DFT results

1. ScZrTi$_2$P$_2$ [I4mm]: GGA-PBEsol compression modulus 143 GPa
2. AgAsO3 [C2/m]: optB88-vdW formation energy per atom -0.98 eV per atom
3. InGaAl2N4 [I-4], +3% biaxial strain in the (001) plane, other dimensions held: DD-r²SCANH calculated energy band gap 3.29 eV
4. BeCd3S4 [I-42m]: r²SCAN total (electronic + ionic) dielectric constant 9.1
5. RuNaF6 [R-3, no. 148], (0001) plane strained biaxially by +1%, remaining dimensions unchanged: r²SCAN+rVV10 total magnetic moment per atom 0.38 Bohr magnetons per atom
6. Na$_2$ScO$_6$Br [R$\bar{3}$]: rVV10 electron band mass 1.39 m₀
7. ordered CGe$_{0.5}$Si$_{2.5}$ [Pmm2]: HISS volume 14.9 Å^3/atom
8. AlB$_2$P$_2$As [I$\bar{4}$m2]: GGA-PBEsol (remark: doubtful) electron band mass 0.38 m₀